| Compound | Space group | Theory | Shear modulus [GPa] | Young's modulus [GPa] |
|---|---|---|---|---|
| In2GaAlP4 | I-4 | r²SCAN+rVV10 | 43 | 109 |
| WPt3 | Pmmn | r2SCAN | 112 | 299 |
| MnCo2Ir5 | Amm2 | r2SCAN | 129 | 334 |
| VNi<sub>12</sub>Si<sub>3</sub> | Im-3m | PBEsol | 114 | 295 |
| AuI | P3<sub>2</sub>21 | r2SCAN | 4 | 10 |
| La<sub>15</sub>Al<sub>16</sub>O<sub>48</sub> | R32 | r2SCAN | 107 | 271 |
| Mg<sub>2</sub>Ni<sub>2</sub>Ta<sub>2</sub>O<sub>9</sub> | Pbcn | r²SCAN+U | 82 | 211 |
| Ru<sub>4</sub>Zn<sub>2</sub>Si<sub>3</sub> | P4/mmm | r2SCAN | 84 | 223 |
| RbBS<sub>2</sub> | R-3c | r2SCAN | 6 | 15 |
| ZrAlSi | Cmcm | r2SCAN | 75 | 184 |
| PdSeO<sub>4</sub> | C2/c | r²SCAN+rVV10 | 17 | 43 |
| ReN<sub>2</sub>H | Pmn2<sub>1</sub> | r²SCAN+rVV10 | 67 | 178 |
| CaBeAlPN<sub>4</sub> | P3<sub>1</sub> | r2SCAN | 135 | 325 |
| Th<sub>2</sub>Ni<sub>2</sub>Bi | P4/mbm | r2SCAN | 32 | 87 |
| CoOs<sub>3</sub>Si<sub>4</sub> | R3 | r2SCAN | 84 | 226 |
| Sr7Cu16ZnO24 | P1 | r²SCAN+U | 47 | 123 |